DFT results

* ZrPd3 [P63/mmc]: r2SCAN E_f -0.83 eV/atom